Computed values

Compound & Case & Functional & Remark & Bader charge on the reacting N atom in the transition state [e] & Bader charge on the reacting H atom in the transition state [e] & Bader charge on the reacting Y atom in the transition state [e] & Bader charge on the reacting C atom in the transition state [e] \\
\hline
amorphous HfO2 with 6.7 OH/nm² & reaction [C6H5N]H* + Y(MeCp)3 → [C6H5N]Y(MeCp)2* + MeCpH (Y(MeCp)3 = tris(methylcyclopentadienyl)yttrium) at a full inhibitor layer of aniline (bound by aniline + OH* → C6H6N* + H2O; 4.2 per nm²), less one molecule per cell,, 1.19 nm² cell & r2SCAN+rVV10 & an unconfirmed saddle; one patch of a glass that a learned potential made & -1.41 & 0.24 & 2.00 & -0.22 \\